R-3m Bi4Se3(0001) on Fm-3m TaC(100) / r2SCAN+rVV10 / work of separation: 0.75 J m-2 / shortest nearest-neighbor distance across the interface: 2.79 Å / contact potential difference (CPD): 1.63 eV
cubic LaPd3 (100) on a cubic PbS (100) substrate / r2SCAN+rVV10 with HSE06 band edges (remark: this method failed a lab check: a barrier's change between two metals on one substrate) / ΦBp: 0.17 eV